Simulation summary

| Compound | Space group | Case | Theory | Remark | Result |
|---|---|---|---|---|---|
| C54 titanium disilicide | Fddd, No. 70 | - | PBEsol | - | density of states within about 0.2 eV of the Fermi energy 0.370 states/eV per atom |
| (110)-oriented half-Heusler MnNiSb surface | - | film thickness 6.2 Å | LDA | - | density of states within about 0.2 eV of the Fermi energy 0.433 states/eV per atom; largest atomic spin magnetic moment 3.928 μ_B |
| RuNiSi2 | P4/mmm | (110) surface, 6.2 Å film | PBEsol | - | density of states within about 0.2 eV of the Fermi energy 0.521 states/eV per atom |
| CrTiN2 | P4/mmm, No. 123 | - | PBE | - | density of states within about 0.2 eV of the Fermi energy 0.352 states/eV per atom; mean magnitude of the group velocity on the Fermi surface 5.369 10⁵ m/s; spin polarisation of the electronic states near the Fermi level -10.56 %; largest atomic spin magnetic moment 2.152 μ_B |
| HfN | P63/mmc | - | PBE | - | density of states within about 0.2 eV of the Fermi energy 0.254 states/eV per atom; mean magnitude of the group velocity on the Fermi surface 5.064 10⁵ m/s |
| hcp Ir | P63/mmc | - | r2SCAN | - | density of states within about 0.2 eV of the Fermi energy 1.156 states/eV per atom |
| Zr2NbN3 | P-3m1 | (10-10) surface, 5.5 Å film | PBEsol | - | density of states within about 0.2 eV of the Fermi energy 0.655 states/eV per atom |
| (100)-oriented AlY2Si2 surface | Immm, No. 71 | film thickness 12.2 Å | PBEsol | - | density of states within about 0.2 eV of the Fermi energy 0.596 states/eV per atom |
| (111)-oriented L12 Fe3Al surface | - | film thickness 8.3 Å | PBE | - | density of states within about 0.2 eV of the Fermi energy 0.974 states/eV per atom; spin polarisation of the electronic states near the Fermi level -21.64 %; largest atomic spin magnetic moment 2.331 μ_B |
| Fe3NiSi2 | Amm2 | (010) surface, 5.8 Å film | PBEsol | - | density of states within about 0.2 eV of the Fermi energy 0.713 states/eV per atom; spin polarisation of the electronic states near the Fermi level -42.77 %; largest atomic spin magnetic moment 2.091 μ_B |
| (110)-oriented Fe3Pd surface | Fm-3m, No. 225 | film thickness 8.3 Å | PBEsol | - | density of states within about 0.2 eV of the Fermi energy 0.926 states/eV per atom; spin polarisation of the electronic states near the Fermi level -64.82 %; largest atomic spin magnetic moment 2.948 μ_B |
| NiSi2 | Fm-3m | (111) surface, 15.7 Å film | r2SCAN | - | density of states within about 0.2 eV of the Fermi energy 0.312 states/eV per atom |
| FeCoNi | P2/m | - | PBE | - | density of states within about 0.2 eV of the Fermi energy 0.824 states/eV per atom; spin polarisation of the electronic states near the Fermi level -62.58 %; largest atomic spin magnetic moment 2.649 μ_B |
| CuNi | - | thin (101)-oriented layer, roughly 8 Å in thickness, a {111} face of the cubic parent, outermost copper substituted with ruthenium | LDA | - | density of states within about 0.2 eV of the Fermi energy 1.487 states/eV per atom |
| (11-20)-oriented GaInNSb surface | P3m1, No. 156 | film thickness 5.8 Å | PBE | doubtful | density of states within about 0.2 eV of the Fermi energy 0.072 states/eV per atom |
| NiAl (nickel monoaluminide) | R-3m, No. 166 | - | PBE | - | density of states within about 0.2 eV of the Fermi energy 0.395 states/eV per atom; mean magnitude of the group velocity on the Fermi surface 6.266 10⁵ m/s |
| Cu6Ni | C2/m, No. 12 | - | PBE | - | density of states within about 0.2 eV of the Fermi energy 0.429 states/eV per atom |
| Y3Si2I | P-3m1 | (11-20) surface, 8.3 Å film | PBEsol | - | density of states within about 0.2 eV of the Fermi energy 0.520 states/eV per atom |
| Hg2Rb | Imma, No. 74 | - | PBE | - | density of states within about 0.2 eV of the Fermi energy 0.575 states/eV per atom |
| (11-20)-oriented CdAg surface | P-6m2, No. 187 | film thickness 7.5 Å | PBE | doubtful | density of states within about 0.2 eV of the Fermi energy 0.429 states/eV per atom |
| ordered TiGe0.5Si1.5 | C2, No. 5 | - | vdW-DF-C09 | - | density of states within about 0.2 eV of the Fermi energy 0.372 states/eV per atom |
| NbSe2 | P63/mmc | sheet, 1 layer | optB88-vdW | - | density of states within about 0.2 eV of the Fermi energy 0.941 states/eV per atom |
| (110)-oriented Ni2FeMn surface | Pmmm, No. 47 | film thickness 4.2 Å | PBE | - | density of states within about 0.2 eV of the Fermi energy 0.903 states/eV per atom; spin polarisation of the electronic states near the Fermi level -61.89 %; largest atomic spin magnetic moment 3.751 μ_B |
| InAlNSb | R3m | (11-20) surface, 5.9 Å film | PBE | doubtful | density of states within about 0.2 eV of the Fermi energy 0.155 states/eV per atom |